Computed values

At the HSE06 level, La2ZrTiSi2 (P-4m2) (remark: doubtful: it includes the strain energy of another functional's geometry) shows an excess enthalpy over a mechanical mixture of P4/nmm LaZrSi and P4/nmm LaTiSi of 5.192 meV per atom. According to vdW-DF2, La4Zr3TiSi4 (I-42m) (remark: doubtful: it includes the strain energy of another functional's geometry) has an excess enthalpy over a mechanical mixture of P4/nmm LaZrSi and P4/nmm LaTiSi of 7.086 meV per atom.